DFT results

Q: What does DFT-r2SCAN give for InAu3Sb [Pmmn]?
A: The mean density of states in a window of roughly ±0.4 eV centred on EF is 0.373 states/eV per atom.

Task: estimate the DFT-PBEsol result for YGa2Sb [P4/mmm].
Answer: mean density of states in a window of roughly ±0.4 eV centred on EF 0.379 states/eV per atom

Task: estimate the WC result for CoRhIn4 [Pmmm] (1 + 1 superlattice).
Answer: mean density of states in a window of roughly ±0.4 eV centred on EF 0.599 states/eV per atom

Task: estimate the DFT-r2SCAN result for Mn2Mo2Fe [P4/m] (1/1 superlattice) (remark: doubtful).
Answer: mean density of states in a window of roughly ±0.4 eV centred on EF 0.827 states/eV per atom, spin polarization P close to the Fermi level 29.39 % and largest atomic spin magnetic moment 2.556 μB

Q: What does vdW-DF-cx give for V2RuPt [Pmmm] (4/4 superlattice)?
A: The mean density of states in a window of roughly ±0.4 eV centred on EF is 1.137 states/eV per atom.

Q: What does PBEsol+SOC give for Ce2AgAuGe2 [P3m1] (1/1 superlattice)?
A: The mean density of states in a window of roughly ±0.4 eV centred on EF is 2.567 states/eV per atom, the largest atomic spin magnetic moment is 0.782 μB and the maximum on-site orbital magnetic moment (absolute value) is 0.604 μB.

Task: estimate the rVV10 result for LuScNi2Al4 [Amm2] (1/1 superlattice).
Answer: mean density of states in a window of roughly ±0.4 eV centred on EF 0.453 states/eV per atom

Q: What does DFT-r2SCAN give for La2Ni2SnSiN2 [P4mm] (1/1 superlattice)?
A: The mean density of states in a window of roughly ±0.4 eV centred on EF is 0.402 states/eV per atom.

Task: estimate the EV93 result for Ti4NiPt [P4/nmm] (2/2 superlattice).
Answer: mean density of states in a window of roughly ±0.4 eV centred on EF 0.813 states/eV per atom

Task: estimate the GAM result for FeNi4Pt [Amm2].
Answer: mean density of states in a window of roughly ±0.4 eV centred on EF 0.933 states/eV per atom, spin polarization P close to the Fermi level -64.82 % and largest atomic spin magnetic moment 3.076 μB

Q: What does DFT-PBEsol give for HfTiC [R3m] (1/1 superlattice)?
A: The mean density of states in a window of roughly ±0.4 eV centred on EF is 0.461 states/eV per atom.

Task: estimate the GFN1-xTB (tight binding) result for NbS2 (niobium disulfide) [R-3m].
Answer: mean density of states in a window of roughly ±0.4 eV centred on EF 1.008 states/eV per atom

Q: What does LAK give for Pt2In3 [P-3m1]?
A: The mean density of states in a window of roughly ±0.4 eV centred on EF is 0.206 states/eV per atom.

Q: What does SG4 give for Nb2NiRu [Pmmm] (3/3 superlattice)?
A: The mean density of states in a window of roughly ±0.4 eV centred on EF is 1.028 states/eV per atom.

Task: estimate the DFT-PBEsol result for TiNiPt2AlGa [Pmm2] (2 + 2 superlattice).
Answer: mean density of states in a window of roughly ±0.4 eV centred on EF 0.673 states/eV per atom

Task: estimate the DFT-r2SCAN result for BaSrNi2Sn2 [Cm] (1/1 superlattice).
Answer: mean density of states in a window of roughly ±0.4 eV centred on EF 0.542 states/eV per atom

Q: What does DFT-HSE06 give for CaNi2GeSi [P4/nmm]?
A: The mean density of states in a window of roughly ±0.4 eV centred on EF is 0.390 states/eV per atom.

Q: What does OFR2 give for CuAl2Ru2 [P4/m] (1/1 superlattice)?
A: The mean density of states in a window of roughly ±0.4 eV centred on EF is 0.635 states/eV per atom.

Task: estimate the DFT-r2SCAN result for BaCaSi4 [P6/mmm] (2/2 superlattice).
Answer: mean density of states in a window of roughly ±0.4 eV centred on EF 0.473 states/eV per atom

Task: estimate the TPSS result for HfTiW4N2 [P4mm] (1 + 1 superlattice).
Answer: mean density of states in a window of roughly ±0.4 eV centred on EF 0.579 states/eV per atom

Task: estimate the vdW-DF2 result for Mg5Y [Cmmm].
Answer: mean density of states in a window of roughly ±0.4 eV centred on EF 0.629 states/eV per atom

Q: What does AM05 give for Ta2Nb5V5 [P2/m] (1/1 superlattice)?
A: The mean density of states in a window of roughly ±0.4 eV centred on EF is 1.502 states/eV per atom.

Task: estimate the WC result for Hf2Zr2C2SeS [P-6m2] (1/1 superlattice).
Answer: mean density of states in a window of roughly ±0.4 eV centred on EF 0.223 states/eV per atom

Task: estimate the DFT-r2SCAN result for TaNbCo [P4/mbm] (1/1 superlattice).
Answer: mean density of states in a window of roughly ±0.4 eV centred on EF 0.894 states/eV per atom